We ran SCAN+rVV10 on a neutral Al vacancy (site 2 of 2) in Ti8Al4C3N in P2/m (32-atom cell) and found that its density of electronic states g(E) within roughly 0.4 eV on either side of the Fermi level is 0.490 states/eV per atom.
We ran r2SCAN on YMo4Cu3O12 in Im-3 and found that its density of electronic states g(E) within roughly 0.4 eV on either side of the Fermi level is 0.514 states/eV per atom.